Computed values

According to r2SCAN meta-GGA, the (001) surface of K2MgH4 (I4/mmm) has an ionization potential of 3.82 eV.

According to r2SCAN meta-GGA, the (0001) surface of BiCrTeO6 (P-31c) has an ionization potential of 4.53 eV.

At the r²SCAN+U level, the (121) surface of DyGaO3 (Pnma) (remark: 4f levels left out) shows an ionization potential of 6.64 eV.

At the r²SCAN+rVV10 level, the (110) surface of HgCd2Te2Se (Cmc21) shows an ionization potential of 5.61 eV.

At the r²SCAN+U level, the (10-10) surface of CsCrF4 (P-62m) shows an ionization potential of 5.56 eV.

According to r2SCAN meta-GGA, the (010) surface of BaSnS2 (P21/c) has an ionization potential of 4.04 eV.

According to r2SCAN meta-GGA, the (010) surface of CaAsP2 (P-1) has an ionization potential of 3.82 eV.

According to r2SCAN meta-GGA, the (100) surface of Ga2Si2O7 (P21/c) has an ionization potential of 8.45 eV.